Calculations on Sn-site Bi (site 2 of 4) in ordered SnS$_{1.5}$Te$_{0.5}$ [Pm, No. 6] (on 1 of 8 sublattice sites) with r²SCAN+D3(BJ) yield a substitution energy of 0.92 eV. With WC, we obtain for Zr-site Au in baddeleyite (zirconium(IV) oxide) (on 1 of 8 sublattice sites) (remark: doubtful: it includes the strain energy of another functional's geometry) a substitution energy of 12.31 eV. With MACE-MPA-0+D3(BJ) (machine-learned potential), we obtain for Hf-site Zr (site 2 of 2) in trihafnium tetranitride (Hf$_3$N$_4$) [C2/m, No. 12] (on 1 of 12 sublattice sites) a substitution energy of 0.52 eV. With SevenNet-0 (machine-learned potential), we obtain for vanadium-site Ta in V$_3$Te [Pm$\bar{3}$n, No. 223] (on 1 of 24 sublattice sites) a substitution energy of 0.19 eV. With HSE06, we obtain for Ga-site Sc (site 2 of 2) in monoclinic gallium sesquiselenide (on 1 of 20 sublattice sites) a substitution energy of -2.05 eV. Calculations on Al-site Sn (next to 3 Mg and 6 Y) in AlYMg [P31m, No. 157] (on 1 of 9 sublattice sites) with PBEsol yield a substitution energy of -0.98 eV. Calculations on F-site Cl in K$_3$H$_2$F [I4/mmm, No. 139] (on 1 of 9 sublattice sites) with HSE06 yield a substitution energy of 1.64 eV. With r²SCAN, we obtain for Au-site Ga (site 3 of 3) in ZnAu$_5$Pd$_2$ [Pbam, No. 55] (on 1 of 20 sublattice sites) a substitution energy of -0.83 eV. Calculations on In-site Cu in L12 InPt$_3$ [Pm$\bar{3}$m, No. 221] (on 1 of 8 sublattice sites) with MACE-MPA-0 (machine-learned potential) yield a substitution energy of 1.40 eV. With PBEsol, we obtain for In-site Ag in InCu$_3$Au [C2/c, No. 15] (on 1 of 6 sublattice sites) a substitution energy of 0.38 eV. Calculations on Rh-site Co in Al$_3$RhMg$_2$ [R$\bar{3}$m, No. 166] (on 1 of 4 sublattice sites) with r²SCAN yield a substitution energy of 1.79 eV. With PBEsol, we obtain for Mg-site Zn in In$_3$Pd$_4$Mg [I4/mmm, No. 139] (on 1 of 4 sublattice sites) a substitution energy of 0.66 eV. Calculations on Ge-site Sb (site 3 of 3) in ordered Ge$_{0.625}$Si$_{0.375}$ [P$\bar{4}$m2, No. 115] (on 1 of 20 sublattice sites) with HSE06 (remark: doubtful: it includes the strain energy of another functional's geometry) yield a substitution energy of 1.15 eV. Calculations on S-site As in YbCsS$_2$ [P6$_3$/mmc, No. 194] (on 1 of 16 sublattice sites) with TM (remark: doubtful: it includes the strain energy of another functional's geometry) yield a substitution energy of 3.71 eV. With HSE06, we obtain for Ge-site Si in copper germanium sulphide (Cu$_2$GeS$_3$) [Imm2, No. 44] (on 1 of 5 sublattice sites) a substitution energy of -0.83 eV. With PBEsol, we obtain for O-site F (3-fold site) in Ni$_5$O$_8$ [R$\bar{3}$m, No. 166] (on 1 of 16 sublattice sites) (remark: doubtful) a substitution energy of -0.73 eV.